| compound | symmetry | theory | E_form [eV per atom] |
|---|---|---|---|
| Nb8Ta2O7 | P4/mmm, no. 123 | r2SCAN | -1.8 |
| NbAgO3 | Pmc2_1, no. 26 | MS2 | -1.9 |
| W2ScC3 | P-6m2, no. 187 | PBEsol | -0.4 |
| Bi4Cu2Co2Hf3 | P-4m2, no. 115 | r2SCAN | -0.2 |
| Al3Zn5Ag3 | P3m1, no. 156 | r2SCAN | 0.0 |
| Al2SrGeO6 | R-3, no. 148 | r2SCAN | -2.9 |
| GeSb3O6 | P2_1, no. 4 | r2SCAN | -1.4 |
| ZnMg2 | Pnnm, no. 58 | r2SCAN | 0.0 |